Simulation summary

[DFT-r2SCAN] Al4InBN6 [#8] (remark: doubtful: it includes the strain energy of another functional's geometry): energy of mixing from InAl5N6 and InB5N6 in the Cm structure = 108.3 meV/atom